GaAlSb2 (space group C222), neutral Sb vacancy (site 2 of 2), 24-atom cell, from the pure elements
functional: LDA
remark: doubtful: it includes the strain energy of another functional's geometry
ΔEf: 3.28 eV

tetragonal Ga4 Pt3 Ru1 Y2 (space group P4̄m2, #115), Ru_Pt⁰ center (5-fold site), supercell size: 40 atoms, reference: pure elements
functional: PBEsol
ΔEf: 1.60 eV

Zr3W3N4 (space group C2), neutral Zr-on-W antisite (site 2 of 2), 30-atom cell, from the pure elements
functional: PBEsol
ΔEf: -2.72 eV

orthorhombic Al3 Cu2 Sr1 (space group Cmcm, #63), V_Sr⁰ center, supercell size: 24 atoms, reference: pure elements
functional: HSE06
remark: doubtful: it includes the strain energy of another functional's geometry
ΔEf: 2.35 eV

cubic Al1 Ir1 Mg1 Rh1 (space group F4̄3m, #216), Ir_Rh⁰ center, supercell size: 32 atoms, reference: pure elements
functional: r²SCAN-L
remark: doubtful: it includes the strain energy of another functional's geometry
ΔEf: 0.22 eV

monoclinic Ge1 Se1 Sn1 Te1 (space group Pm, #6), Te_Sn⁰ center, supercell size: 32 atoms, reference: pure elements
functional: PET-OMat-S (machine-learned potential)
ΔEf: 1.40 eV

cubic In1 Rh7 (space group Fm3̄m, #225), V_Rh⁰ center (next to 2 In and 10 Rh), 32-atom cell, In-rich growth conditions
functional: MACE-MPA-0 (machine-learned potential)
ΔEf: 1.39 eV

TiAl2Cl8 (space group C2/c), neutral Al vacancy, 44-atom cell, from the pure elements
functional: r²SCAN+D3(BJ)-ATM
remark: doubtful: it includes the strain energy of another functional's geometry
ΔEf: 1.55 eV

LiCoPO4 (space group C2/c), neutral Co-on-Li antisite, 42-atom cell, from the pure elements
functional: r²SCAN
ΔEf: 4.04 eV

trigonal Bi2 La3 Te1 (space group P3̄m1, #164), Bi_Te⁰ center, supercell size: 24 atoms, reference: pure elements
functional: PBEsol
ΔEf: 1.04 eV

tetragonal H5 Pt1 Rb3 (space group P4/mbm, #127), V_Rb⁰ center (8-fold site), supercell size: 36 atoms, reference: pure elements
functional: HSE06
remark: doubtful: it includes the strain energy of another functional's geometry
ΔEf: 3.52 eV

tetragonal Ag1 La2 Ni4 P3 (space group P4̄m2, #115), Ag_Ni⁰ center (site 3 of 3), supercell size: 30 atoms, reference: pure elements
functional: WC
remark: doubtful: it includes the strain energy of another functional's geometry
ΔEf: 1.32 eV

tetragonal Ag2 Ca1 Hf1 Sb4 (space group P4mm, #99), V_Sb⁰ center (next to 2 Ca, 2 Hf and 6 Sb), supercell size: 32 atoms, reference: pure elements
functional: PET-OMat-S (machine-learned potential)
ΔEf: 0.42 eV

In5Te6 (space group C2/m), neutral Te vacancy (site 2 of 2), 33-atom cell, In-rich
functional: PBEsol
ΔEf: 0.96 eV

tetragonal Ag3 In4 Sn1 Sr2 (space group P4̄m2, #115), Sn_In⁰ center (site 1 of 3), supercell size: 30 atoms, reference: pure elements
functional: r²SCAN
ΔEf: -0.05 eV

monoclinic Ag1 Ni1 S4 (space group P2/c, #13), Ni_Ag⁰ center, supercell size: 24 atoms, reference: pure elements
functional: PBEsol
ΔEf: -0.20 eV